DFT results

- bare TiN(100), reaction MoOF4 → MoF4* + O*, 1.16 nm² cell: r2SCAN+rVV10 Bader charge of the reacting Ti atom at the transition state 1.97 e, Bader charge of the reacting Mo atom at the transition state 1.88 e, Bader charge of the reacting O atom at the transition state -1.10 e